[DFT-PBEsol] As₂FeKMn [Cmme, orthorhombic], (110)-oriented surface, 9.7 Å thick: electron work function = 3.68 eV
[DFT (LDA)] Ti4Al2CN [P-3m1], (10-10) surface, 7.8 Å film: electron work function = 3.87 eV
[DFT (LDA)] Si₄TaTi [P2₁/m, monoclinic], (010)-oriented surface, 3.6 Å thick: electron work function = 4.43 eV
[DFT-PBE] Ag₂AlSbSr [I4mm, tetragonal], (100)-oriented surface, 8.9 Å thick: electron work function = 3.13 eV
[DFT (r2SCAN)] CuO [P4₂/mmc, tetragonal], (101)-oriented surface, 5.1 Å thick: electron work function = 5.77 eV; vs experiment: CuO (C2/c): work function 5.34 eV (photoemission)
[DFT-PBEsol] NiPt₂Te₃, (100) surface slab, ca. 8 Å thick, in the ordered crystal's own setting, outermost Te sites occupied by S: electron work function = 5.04 eV
[DFT-PBE] ordered W₀.₅Mo₁.₅N [Imm2, orthorhombic], (010)-oriented surface, 8.5 Å thick: electron work function = 4.00 eV
[DFT-PBEsol] NNb, (112̄0) surface slab, film thickness ~9 Å: electron work function = 4.14 eV
[DFT-PBEsol] rock-salt NZr [Fm3̄m, cubic], (110)-oriented surface, 4.8 Å thick: electron work function = 3.19 eV; vs experiment: NZr (Fm-3m): work function 3.9 eV
[DFT-PBEsol] B₂CoFe [Pmc2₁, orthorhombic], (010)-oriented surface, 11.7 Å thick: electron work function = 4.78 eV
[RPBE] Mo₂Si₆W [C222, orthorhombic], (001)-oriented surface, 6.6 Å thick: electron work function = 4.32 eV
[PBE+D3(BJ)] SSe₃SnV [Cm, monoclinic], two-dimensional structure, thickness 1 layer: electron work function = 5.43 eV
[DFT-PBEsol] theta-Al₂Cu [I4/mcm, tetragonal], (100)-oriented surface, 9.0 Å thick: electron work function = 4.18 eV
[DFT-PBEsol] CNV₂ [P4/mmm, tetragonal], (110)-oriented surface, 8.3 Å thick: electron work function = 4.09 eV
[DFT-PBE] MgPbO2 [P4/nmm], (100) surface, 4.8 Å film: electron work function = 4.17 eV
[DFT-PBEsol] ordered SnS₀.₅SeTe₀.₅ [Pm, monoclinic], two-dimensional structure, 2 ML (remark: doubtful): electron work function = 5.50 eV
[DFT (LDA)] fcc Ru, (001)-oriented surface, 7.5 Å thick: electron work function = 5.28 eV; vs experiment: Ru (P63/mmc): work function 5.52 eV ((001) face, macroscopic work function)
[RPBE] C40 NbSi₂, (0001)-oriented surface, 8.8 Å thick: electron work function = 3.89 eV; vs experiment: NbSi2 (P6222): work function 4.34 eV
[DFT (r2SCAN)] AgBiIn [Imm2, orthorhombic], (100)-oriented surface, 4.8 Å thick: electron work function = 3.98 eV
[DFT-PBE] NW [P6₃mc, hexagonal], (101̄0)-oriented surface, 5.1 Å thick: electron work function = 4.91 eV; vs experiment: NW (phase not stated): work function 5 eV (capacitor top electrode material)
[DFT-PBEsol] NiCu2 [Immm], (010) surface, 10.6 Å film: electron work function = 4.89 eV
[DFT-PBEsol] arsenopyrite AsFeS, (001)-oriented surface, 7.9 Å thick (remark: doubtful): electron work function = 4.90 eV
[DFT (r2SCAN)] CdGeSe₂ [R3m, rhombohedral], two-dimensional structure, 4 ML (remark: doubtful): electron work function = 6.33 eV
[DFT (LDA)] CuNi, (101) surface slab, slab thickness ca. 8 Å, Miller indices {111} in the underlying cubic lattice, Ag substitution at the outermost Cu positions: electron work function = 5.05 eV
[DFT (LDA)] C₃TaZr₂ [P3̄m1, trigonal], (101̄0)-oriented surface, 11.2 Å thick: electron work function = 3.83 eV
[DFT (r2SCAN)] delta-H₂Ti, (111)-oriented surface, 10.2 Å thick: electron work function = 4.09 eV
[DFT-PBEsol] RuCoAl [I4mm], (100) surface, 4.3 Å film: electron work function = 4.30 eV
[vdW-DF-cx] Co₂NiSi₆ [Immm, orthorhombic], (100)-oriented surface, 7.6 Å thick: electron work function = 4.93 eV
[DFT (r2SCAN)] ordered NiP₀.₅As₀.₅ [P6̄m2, hexagonal], (112̄0)-oriented surface, 5.2 Å thick: electron work function = 5.04 eV
[DFT (r2SCAN)] Si₆Ta₂W [C222, orthorhombic], (001)-oriented surface, 13.0 Å thick: electron work function = 3.98 eV
[DFT-PBEsol] WC-type MoN [P-6m2], (11-20) surface, 5.7 Å film: electron work function = 4.42 eV; vs experiment: MoN (phase not stated): work function 5.33 eV (capacitor top electrode material)
[PBE+SOC] beta-Sn [I41/amd], (100) surface, 17.3 Å film: electron work function = 3.90 eV; vs experiment: work function 4.4 eV ((100) face)